Simulation summary

Li2AuSi (F-43m, cubic), on the lattice of Li2AuGe
functional: PBEsol
near-Fermi-level density of states (DOS, window half-width ≈ 0.2 eV): 0.266 states/eV per atom
average Fermi velocity: 9.435 10⁵ m/s
direction-averaged Drude plasma frequency: 6.720 eV
ρ0λ averaged over transport directions: 10.76 10⁻¹⁶ Ω m²

RbMgScCl6 (P312, trigonal)
functional: r2SCAN
remark: without LO-TO splitting
highest-frequency Γ mode without LO–TO splitting: 347 cm-1

Sr3VBiO8 (R3m)
functional: r2SCAN
remark: without LO-TO splitting
highest-frequency Γ mode without LO–TO splitting: 849 cm-1

InAl6Sb3As4 (C2/m, monoclinic), at 2 GPa
functional: r2SCAN
remark: without LO-TO splitting
highest-frequency Γ mode without LO–TO splitting: 282 cm-1

InAl2P3 (Cc, monoclinic)
functional: r2SCAN
formation energy per atom: -0.6 eV atom⁻¹

ordered ZnSe0.5S0.5 (Cm, monoclinic)
functional: DD-r2SCANH
computed electronic band gap: 3.4 eV

RuRhAl (Cmcm, orthorhombic)
functional: HSE06
computed electronic band gap: 0.0 eV

KSe8 (I-4m2, tetragonal)
functional: PBEsol
remark: doubtful: it relaxed to a cell whose proportions differ from the given one's by over 8%
formation energy per atom: -0.1 eV atom⁻¹

W5Cr (P4/mmm, tetragonal)
functional: HISS
stiffness matrix element C33: 607.4 GPa
stiffness matrix element C44: 155.9 GPa
Hill-averaged Poisson ratio: 0.278
aggregate compressional wave velocity VP: 5.646 km/s
polycrystalline transverse sound velocity: 3.129 km/s
Debye temperature derived from elastic moduli: 420.4 K

SrCaO4 (C2), -3% biaxial strain in the (001) plane
functional: PBEsol
strain-induced change in total energy: 12.46 meV/atom
mean in-plane normal stress in the tension-positive convention: -4.745 GPa

NbAuLi (Cmme, orthorhombic), at 12 GPa
functional: r2SCAN
computed electronic band gap: 0.0 eV

ZrSn3Te8 (R-3m, rhombohedral)
functional: MS-B86bl
computed electronic band gap: 0.0 eV

ordered Ge0.5Si0.5C (R3m, rhombohedral), +1% uniaxial strain along [0001]
functional: SCAN
computed minimum direct band gap: 2.383 eV

Nb2CSi (Imm2, orthorhombic)
functional: r2SCAN
remark: doubtful: the cells may differ in a second way, such as a distortion that only some of them made, so their differences needn't come from the stated change
λ: 0.216
mean free path of electrons at room temperature: 7.426 nm

Mg4CuGa (I422, tetragonal), +1.5% biaxial strain in the (100) plane
functional: HSE03
computed electronic band gap: 0.0 eV

Ti3Pt4 (I4/mmm, tetragonal), +0.8% uniaxial strain along [100]
functional: r2SCAN
atomic volume: 16 A^3/atom

LaPt2Si2 (I4/mmm, tetragonal)
functional: PBEsol
near-Fermi-level density of states (DOS, window half-width ≈ 0.2 eV): 0.617 states/eV per atom
direction-averaged Drude plasma frequency: 4.912 eV
in-plane Drude plasma frequency: 4.581 eV
ħω_p,c: 5.515 eV
ρ0λ averaged over transport directions: 11.44 10⁻¹⁶ Ω m²
resistivity–mean free path product in the basal plane: 12.38 10⁻¹⁶ Ω m²

RhNi2Ag3 (P4/mmm, tetragonal)
functional: PBEsol
remark: without LO-TO splitting
highest-frequency Γ mode without LO–TO splitting: 239 cm-1

MgSnF6 (Fm-3m, cubic)
functional: LDA
formation energy per atom: -3.1 eV atom⁻¹

YRh2Sn (I4/mmm, tetragonal)
functional: HSE06
remark: without LO-TO splitting
highest-frequency Γ mode without LO–TO splitting: 214 cm-1

TiNbCu6 (P4/mmm, tetragonal)
functional: PBEsol
remark: without LO-TO splitting
highest-frequency Γ mode without LO–TO splitting: 270 cm-1

ordered In0.5Al0.25Ga0.25Te0.25Se0.75 (Cm, monoclinic)
functional: PBEsol
VRH shear modulus G: 15.34 GPa
Hill Young's modulus EH: 37.78 GPa
highest Γ-point phonon frequency of the simulation cell: 385.6 cm-1
mixing energy relative to In2AlGaSe4 and In2AlGaTe4 in the Cm structure: 8.613 meV/atom
Hill-averaged Poisson ratio: 0.232
aggregate compressional wave velocity VP: 2.858 km/s

Sc3Cu2 (I4/mmm, tetragonal), at 4 GPa
functional: PBEsol
atomic volume: 17 A^3/atom

MgYNO (P4/mmm)
functional: LDA
atomic volume: 12 A^3/atom